Calculated properties

crystal	case	functional	remark	energy of the crystal that it was cut from relative to the bulk monoclinic (P21/c) phase [meV per cation]
t-HfO2 (001) slab in vacuum (P42/nmc, 2 cation layers)	indexed on a 3.6 × 3.6 × 5.2 Å cell, bare, held to its symmetry	HSE06 on r2SCAN+rVV10 geometries	not checked against measurements	154.7
vacuum-separated Hf0.5Zr0.5O2 (001) slab containing 6 cation planes and constructed from the non-centrosymmetric orthorhombic structure (space group Pca2_1)	polar axis c, Hf and Zr in alternate planes, 1×2 cell, with 1 × (O²⁻ added on the positive face and O²⁻ taken off on the negative face) per 53 Å² cell	r2SCAN+rVV10	not checked against measurements	39.3
substrate-free ZrO2 film 2 cation layers thick, cut parallel to the (100) plane of the cubic Fm-3m crystal	bare, held to its symmetry	PBEsol on r2SCAN+rVV10 geometries	not checked against measurements	143.3